Computed values

Compound, Space group, Method, Remark, Result
Er3CuGeS7, P6_3, HSE, 4f levels left out, computed min. direct gap 2.76 eV
ZnScNpO6, P-31c, r²SCAN, -, computed min. direct gap 1.01 eV; computed energy gap including spin-orbit interaction 0.82 eV
C15H10BrHgI2N3O, P2_1/m, r2SCAN+rVV10, -, computed min. direct gap 2.21 eV; computed energy gap including spin-orbit interaction 2.14 eV
BaAs2Se4, Cc, HSE, -, computed min. direct gap 2.03 eV; computed energy gap including spin-orbit interaction 1.87 eV
K4AsBr, I4_1/amd, HSE, -, computed min. direct gap 0.83 eV; computed energy gap including spin-orbit interaction 0.70 eV
BaCaAuSb, F-43m, HSE, -, computed min. direct gap 1.27 eV; computed energy gap including spin-orbit interaction 0.75 eV; computed direct band gap with SOC 0.98 eV
Ba2MnPuO6, Fm-3m, HSE, -, computed min. direct gap 0.85 eV
Ra2MnMoO6, Fm-3m, HSE, -, computed min. direct gap 2.71 eV; computed energy gap including spin-orbit interaction 2.71 eV
LiYb(CN2)2, Pbcn, HSE, -, computed min. direct gap 2.99 eV
Ra2PuAmO6, Fm-3m, HSE, -, computed min. direct gap 1.33 eV
Sr5Sn2Te2, Cmce, HSE, -, computed min. direct gap 1.33 eV; computed energy gap including spin-orbit interaction 1.28 eV; computed direct band gap with SOC 1.31 eV
K3NdAc2Te6, C2/m, HSE, 4f levels left out, computed min. direct gap 2.41 eV; computed energy gap including spin-orbit interaction 2.00 eV; computed direct band gap with SOC 2.13 eV